DFT (PBEsol) run on PbYPS (P4/mmm, #123) finished: DOS near EF (about ±0.2 eV) = 0.070 states/eV per atom, GH = 42.99 GPa, Hill Young's modulus EH = 108.5 GPa, C11 = 140.2 GPa, C12 = 74.84 GPa, C13 = 21.14 GPa
DFT (PBEsol) run on VTiO4(100) slab (Cmmm, #65), 6.4 Å thick film (remark: doubtful) finished: DOS near EF (about ±0.2 eV) = 0.227 states/eV per atom, degree of spin polarisation around EF = 94.76 %
DFT-LDA run on PdFe(11-20) slab (R-3m, #166), 8.0 Å thick film finished: DOS near EF (about ±0.2 eV) = 0.872 states/eV per atom, degree of spin polarisation around EF = -66.20 %, largest atomic spin magnetic moment = 3.140 μB
DFT (PBE) run on Os2Hf Laves phase(10-10) slab, 4.5 Å thick film finished: DOS near EF (about ±0.2 eV) = 1.117 states/eV per atom
DFT (PBE) run on gamma-FeLiO2(001) slab, 8.4 Å thick film (remark: not the ground state) finished: DOS near EF (about ±0.2 eV) = 0.463 states/eV per atom, degree of spin polarisation around EF = -37.23 %, largest atomic spin magnetic moment = 3.556 μB
r2SCAN meta-GGA run on CuSe, (110) film, about 8 Å thick finished: DOS near EF (about ±0.2 eV) = 0.808 states/eV per atom
RPBE run on CrB-type CaSi (Cmcm) finished: DOS near EF (about ±0.2 eV) = 0.444 states/eV per atom, mean Fermi velocity ⟨vF⟩ = 3.756 10⁵ m/s
DFT (PBE) run on PdNiSi2 (P4mm), (110) surface, 4.6 Å film (remark: doubtful: the k-mesh, or the interpolation on it, may be too coarse) finished: DOS near EF (about ±0.2 eV) = 0.290 states/eV per atom
r2SCAN+rVV10 run on AlCo, (110) film, ~10 Å thick, outermost Al replaced by Ti finished: DOS near EF (about ±0.2 eV) = 0.937 states/eV per atom
optB88-vdW run on face-centered tetragonal In(001) slab, 4.6 Å thick film (remark: doubtful) finished: DOS near EF (about ±0.2 eV) = 0.824 states/eV per atom
r2SCAN meta-GGA run on Mn2WB4 (Immm, #71) finished: DOS near EF (about ±0.2 eV) = 0.291 states/eV per atom, degree of spin polarisation around EF = -28.77 %, largest atomic spin magnetic moment = 2.108 μB
DFT (PBEsol) run on Ni2In3 (P-3m1), (0001) surface, 15.9 Å film finished: DOS near EF (about ±0.2 eV) = 0.365 states/eV per atom
DFT (PBEsol) run on CdO(001) slab (Fm-3m, #225), 7.1 Å thick film finished: DOS near EF (about ±0.2 eV) = 0.069 states/eV per atom
DFT (PBE) run on Ca2Au2Pb (P4/mbm) finished: DOS near EF (about ±0.2 eV) = 0.390 states/eV per atom
DFT (PBE) run on TiHfGe2Si2(110) slab (F222, #22), 4.4 Å thick film finished: DOS near EF (about ±0.2 eV) = 0.600 states/eV per atom
DFT (PBEsol) run on TaVO4(100) slab (Cmmm, #65), 6.6 Å thick film finished: DOS near EF (about ±0.2 eV) = 0.321 states/eV per atom, degree of spin polarisation around EF = 43.00 %, largest atomic spin magnetic moment = 1.462 μB
DFT (PBE) run on NbTiGe4 (F222, #22) finished: DOS near EF (about ±0.2 eV) = 0.356 states/eV per atom
DFT (PBEsol) run on ordered Ga0.5Al0.5(100) slab (C2/m, #12), 18.9 Å thick film (remark: doubtful: the k-mesh, or the interpolation on it, may be too coarse) finished: DOS near EF (about ±0.2 eV) = 0.373 states/eV per atom
r2SCAN meta-GGA run on 2H-Ag(0001) slab, 7.2 Å thick film (remark: doubtful) finished: DOS near EF (about ±0.2 eV) = 0.292 states/eV per atom
DFT (PBE) run on h-RuZrP(10-10) slab (P-62m, #189), 22.2 Å thick film finished: DOS near EF (about ±0.2 eV) = 0.628 states/eV per atom
DFT (PBEsol) run on MnP-type PtSi finished: DOS near EF (about ±0.2 eV) = 0.233 states/eV per atom
DFT (PBEsol) run on Cu2Ni3 (I4/mmm, #139) finished: DOS near EF (about ±0.2 eV) = 1.261 states/eV per atom, degree of spin polarisation around EF = -54.72 %, largest atomic spin magnetic moment = 0.534 μB
DFT (PBEsol) run on RuSrBaO4 (I4mm, #107) finished: DOS near EF (about ±0.2 eV) = 0.521 states/eV per atom
rev-vdW-DF2 run on Cd3Sc(0001) slab (P63/mmc, #194), 9.6 Å thick film (remark: doubtful) finished: DOS near EF (about ±0.2 eV) = 0.713 states/eV per atom
DFT (PBE) run on TiNb4N5(110) slab (I4/mmm, #139), 6.6 Å thick film finished: DOS near EF (about ±0.2 eV) = 0.611 states/eV per atom
vdW-DF run on Sr2AgO4 (I4/mmm) (remark: doubtful) finished: DOS near EF (about ±0.2 eV) = 0.287 states/eV per atom
DFT (PBE) run on ordered Hf0.5Zr0.5(11-20) slab (P-6m2, #187), 4.8 Å thick film finished: DOS near EF (about ±0.2 eV) = 1.244 states/eV per atom
r2SCAN meta-GGA run on ordered TiGe0.5Si1.5(100) slab (C2, #5), 8.4 Å thick film finished: DOS near EF (about ±0.2 eV) = 0.415 states/eV per atom
DFT (PBE) run on LaSr(11-20) slab (P-6m2, #187), 7.7 Å thick film finished: DOS near EF (about ±0.2 eV) = 1.827 states/eV per atom
DFT (PBE) run on GaNb2C (P63/mmc, #194) finished: DOS near EF (about ±0.2 eV) = 0.412 states/eV per atom
PW91 run on Ni2HfSi2(100) slab (I4/mmm, #139), 3.7 Å thick film finished: DOS near EF (about ±0.2 eV) = 0.628 states/eV per atom
r2SCAN meta-GGA run on Co2MoB4(001) slab (Immm, #71), 18.5 Å thick film finished: DOS near EF (about ±0.2 eV) = 0.318 states/eV per atom